We ran HSE06 hybrid DFT on the (110) surface of AuY2P2O (C2/m, No. 12) (11.5 Å film) and found that its calculated band gap E_g is 0.74 eV.

When Ag3AuSn2S4Te2 (P1) is calculated with B3PW91, the calculated band gap E_g is 1.87 eV.

When GaAlTe2 (Cm, No. 8) is calculated with HSE06+D3(BJ), the calculated band gap E_g is 1.01 eV.

We ran DFT (PBEsol) on a (311) film of YbAl3 (about 8 Å thick) and found that its calculated band gap E_g is 0.00 eV.

When the (010) surface of Sn3AuSb (P21/c, No. 14) (6.7 Å film) is calculated with HSE06 hybrid DFT, the calculated band gap E_g is 0.00 eV.

When AlGa4BAs4Sb2 (Cm, No. 8) is calculated with HSE06 hybrid DFT, the calculated band gap E_g is 1.12 eV.

We ran DFT (PBEsol) on the (110) surface of TiTaNbRh (F-43m) (6.7 Å film) and found that its calculated band gap E_g is 0.00 eV.

We ran TM on the (010) surface of SnPbSSe (P21/m, No. 11) (6.3 Å film) and found that its calculated band gap E_g is 0.66 eV.

We ran HSE06 hybrid DFT on the (001) surface of Co6Fe5Si (Immm, No. 71) (5.9 Å film) and found that its calculated band gap E_g is 0.00 eV.

When the (010) surface of Cr4Ni (Fmmm) (7.7 Å film) is calculated with DFT (PBEsol), the calculated band gap E_g is 0.00 eV.

We ran HSE06 hybrid DFT on the (311) surface of CaF2 (Fm-3m) (16.3 Å film) and found that its calculated band gap E_g is 7.61 eV. Measurements on bulk CaF2 (fluorite, Fm-3m) find a band gap of 12.0 eV.

When Zr5Te4 (I4/m, No. 87) is calculated with HISS, the calculated band gap E_g is 0.00 eV.

We ran DFT (PBEsol) on NiPdHf (I4mm, No. 107) and found that its calculated band gap E_g is 0.00 eV.

When the (110) surface of NiNb (P4/mmm, No. 123) (5.7 Å film) is calculated with r2SCAN meta-GGA, the calculated band gap E_g is 0.00 eV.

We ran HSE06 hybrid DFT on Ru2Zn5Ca3O12 (R32, No. 155) and found that its calculated band gap E_g is 1.69 eV.

We ran DFT (PBEsol) on the (101) surface of Ti6CBi2 (I4/mmm, No. 139) (19.4 Å film) and found that its calculated band gap E_g is 0.00 eV.

When the (10-10) surface of heazlewoodite-type nickel subselenide (6.9 Å film) is calculated with HSEsol, the calculated band gap E_g is 0.00 eV.

We ran HSE06 hybrid DFT on Co4P4Te3Se (Pc, No. 7) and found that its calculated band gap E_g is 1.05 eV.

We ran HSE06 hybrid DFT on Pd4Os2Ru (C2/m, No. 12) and found that its calculated band gap E_g is 0.00 eV.

When the (110) surface of La5Ag4Cu (P4/mmm) (7.8 Å film) is calculated with HSE06 hybrid DFT, the calculated band gap E_g is 0.00 eV.

We ran CAM-B3LYP on In3Al3P2As3Sb (Pmm2, No. 25) and found that its calculated band gap E_g is 3.71 eV.

When AlCoCl6 (C2, No. 5) is calculated with GW (G0W0 from r2SCAN), the calculated band gap E_g is 3.89 eV.

When ZnHg3CdTe5 (R3m, No. 160) is calculated with HSE06 hybrid DFT, the calculated band gap E_g is 0.42 eV.

When the (11-20) surface of AlIn4N3P2 (R3m, No. 160) (7.3 Å film) is calculated with HSE06 hybrid DFT, the calculated band gap E_g is 1.32 eV.

We ran r2SCAN meta-GGA on the (10-10) surface of Y2PdAs2 (P63mc) (3.7 Å film) and found that its calculated band gap E_g is 0.00 eV.

When IrZr3 (I-42m, No. 121) is calculated with HISS, the calculated band gap E_g is 0.00 eV. In the lab, IrZr3 (I-42m) shows a band gap of 0 eV (a metal, no gap).

When the (11-20) surface of CoAuS2 (P63/mmc, No. 194) (8.3 Å film) is calculated with WC, the calculated band gap E_g is 0.00 eV.

We ran HISS on the (100) surface of Cs2TeCl4Br2 (I4/mmm, No. 139) (11.3 Å film) and found that its calculated band gap E_g is 3.49 eV.

We ran HSEsol on the (101) surface of Al3ZnCo2 (P4/mmm, No. 123) (10.9 Å film) and found that its calculated band gap E_g is 0.00 eV.

We ran HSE06 hybrid DFT on VCa3N3 (Cmcm, No. 63) and found that its calculated band gap E_g is 1.88 eV.

We ran DFT-LDA on the (110) surface of Ga (Cmcm) (13.1 Å film) and found that its calculated band gap E_g is 0.00 eV. Experiment gives bulk Ga (Cmce) a band gap of 0 eV (a metal, no gap).

We ran PBEsol+D3 on SnPbCs2GeTe4 (Cm, No. 8) and found that its calculated band gap E_g is 0.74 eV.